Computed values

Compound  Case  Method  Remark  Result
indium phosphide (InP)  complex formed by an interstitial hydrogen atom and boron incorporated on the indium sublattice, charge -1, atom: P with 3 In at 2.52 Å, 2.3 Å from the defect  r²SCAN ΔSCF  such values missed their lab check, which had only other elements; one k-point can split like atoms by about 0.3 eV  P 2p core-level shift relative to the perfect crystal -0.83 eV; initial-state component of the phosphorus 2p XPS chemical shift, referenced to the defect-free host -0.83 eV; screening contribution to the P 2p binding-energy shift with respect to the pristine crystal 0.00 eV
Al2O3 on In-terminated InP(001)  added P atom (bonded to 2 O at 1.54 to 1.70 Å and 1 P at 2.36 Å; 0.4 Å into the InP from the interface) at P on In's site (charge 0; 0.4 Å into the InP from the interface) in a stack  HSE06 ΔSCF  atoms' shifts narrowly missed their lab check; one small model of the interface; this charge may be bound only by the small cell  P 2p BE shift (reference: mean line position inside defect-free InP) 2.66 eV